At the hybrid DFT (HSE06) level, an Ag substitutional on Hf in HfZrO4 (Cmmm) (remark: less sure for a partly filled d or f shell; a charge may not be stable; the host's gap may be too narrow) shows a (+/0) charge transition level above the VBM of 0.75 eV, a (+/0) charge transition level below the CBM of 4.61 eV, a (0/−) charge transition level above the VBM of 0.95 eV and a (0/−) charge transition level below the CBM of 4.40 eV.